Within r²SCAN+rVV10, LaSe2 (lanthanum diselenide) [P21/c, #14] (for T = 600 K) is found to have a lattice thermal conductivity within one 100 nm grain (a) of 1.1 W/(m K), a lattice thermal conductivity within one 100 nm grain (b) of 1.2 W/(m K) and a lattice thermal conductivity within one 100 nm grain (c) of 1.1 W/(m K).
Within r²SCAN+U, Ni2V2O7 [P21/c] (at 300 K) is found to have a lattice thermal conductivity within one 100 nm grain (a) of 4.6 W/(m K), a lattice thermal conductivity within one 100 nm grain (b) of 5.0 W/(m K) and a lattice thermal conductivity within one 100 nm grain (c) of 4.6 W/(m K).
Within r²SCAN+rVV10, In2Se2S [C2/m, #12] (for T = 300 K) is found to have a lattice thermal conductivity within one 100 nm grain (a) of 0.45 W/(m K), a lattice thermal conductivity within one 100 nm grain (b) of 2.9 W/(m K) and a lattice thermal conductivity within one 100 nm grain (c) of 1.6 W/(m K).
InAgGeTe4 [I-4, #82] (for T = 300 K) was studied in r²SCAN+rVV10, where its lattice thermal conductivity within one 100 nm grain (a) equals 1.5 W/(m K), its lattice thermal conductivity within one 100 nm grain (b) equals 1.5 W/(m K) and its lattice thermal conductivity within one 100 nm grain (c) equals 1.1 W/(m K).
MnCrTiP3O12 [R3c, #161] (for T = 600 K) was studied in r²SCAN+U, where its lattice thermal conductivity within one 100 nm grain (a) equals 1.9 W/(m K), its lattice thermal conductivity within one 100 nm grain (b) equals 1.9 W/(m K) and its lattice thermal conductivity within one 100 nm grain (c) equals 1.7 W/(m K).
MoCr2SiO6 [P1, #1] (for T = 300 K) was studied in r²SCAN+U, where its lattice thermal conductivity within one 100 nm grain (a) equals 6.3 W/(m K), its lattice thermal conductivity within one 100 nm grain (b) equals 6.7 W/(m K) and its lattice thermal conductivity within one 100 nm grain (c) equals 7.3 W/(m K).
SnBeAsP [I212121, #24] (for T = 300 K) was studied in DFT-r2SCAN, where its lattice thermal conductivity within one 100 nm grain (a) equals 7.4 W/(m K), its lattice thermal conductivity within one 100 nm grain (b) equals 8.1 W/(m K) and its lattice thermal conductivity within one 100 nm grain (c) equals 6.2 W/(m K).
VBiSrO5 [P-1, #2] (for T = 600 K) was studied in DFT-r2SCAN, where its lattice thermal conductivity within one 100 nm grain (a) equals 1.3 W/(m K), its lattice thermal conductivity within one 100 nm grain (b) equals 1.2 W/(m K) and its lattice thermal conductivity within one 100 nm grain (c) equals 1.5 W/(m K).
Within r²SCAN+U, SnMnCaO4 [Imma, #74] (for T = 300 K) is found to have a lattice thermal conductivity within one 100 nm grain (a) of 5.8 W/(m K), a lattice thermal conductivity within one 100 nm grain (b) of 4.0 W/(m K) and a lattice thermal conductivity within one 100 nm grain (c) of 3.9 W/(m K).
Within r²SCAN+U, NiRhAsO6 [P-31c] (at 600 K) is found to have a lattice thermal conductivity within one 100 nm grain (a) of 5.6 W/(m K), a lattice thermal conductivity within one 100 nm grain (b) of 5.6 W/(m K) and a lattice thermal conductivity within one 100 nm grain (c) of 3.2 W/(m K).
brannerite-type MgV2O6 [C2/m] (at 300 K) was studied in r²SCAN+rVV10, where its lattice thermal conductivity within one 100 nm grain (a) equals 5.6 W/(m K), its lattice thermal conductivity within one 100 nm grain (b) equals 10 W/(m K) and its lattice thermal conductivity within one 100 nm grain (c) equals 3.6 W/(m K).
Al2S3 [Cc] (at 300 K) was studied in DFT-r2SCAN, where its lattice thermal conductivity within one 100 nm grain (a) equals 7.2 W/(m K), its lattice thermal conductivity within one 100 nm grain (b) equals 5.6 W/(m K) and its lattice thermal conductivity within one 100 nm grain (c) equals 7.7 W/(m K).